| compound | space group | system | method | remark | result |
|---|---|---|---|---|---|
| CdZrNi₂In | Cmmm | - | PBE | doubtful: the average over energy may be far from the value at the Fermi level itself, and can even change the other way | N(E) within ~0.4 eV of EF 0.609 states/eV per atom |
| Si3C2Ge | C2221 | (110) surface, 4.5 Å film | HSE06@PBE | doubtful: the gap is so narrow that the bands may be crossed or inverted | computed band gap 0.1 eV |
| beta-niobium subnitride | P3̄1m | (101̄0) face, thickness t = 18.2 Å | revPBE | doubtful: it includes the strain energy of another functional's geometry | surface energy per unit area 2.6 J m⁻² |
| CoMnCTe | Pmn2₁ | - | PBEsol | - | length of lattice vector a 2.946 Å; b 6.797 Å; lattice parameter c 5.430 Å; ρ 7.744 g/cm^3; ⟨dNN⟩ 2.072 Å; smallest interatomic separation 1.909 Å |